Task: estimate the r2SCAN+rVV10 result for Ba$_{2}$CuTe$_{2}$F$_{2}$ in No. 115.
Answer: occupation n_5p per Te atom 4.9, Te 5p-band center vs. E$_{F}$ (occupied states) -1.92 eV, occupation n_2p per F atom 5.7 and F 2p-band center vs. E$_{F}$ (occupied states) -5.10 eV

Q: What does r2SCAN+U give for Mg2Mn3O8 in R3m?
A: The electron effective mass for density of states calculations is 2.0 m_0, the conduction-band effective DOS at 300 K is 6.9e+19 cm⁻³, the energy difference from the first conduction band to the next with the same spin is 0.13 eV, the exchange splitting between the conduction band minima of the two spin channels is 0.60 eV, the effective mass of holes is 10 m_0 and the DOS effective mass m*$_{DOS}$ (holes) is 7.3 m_0.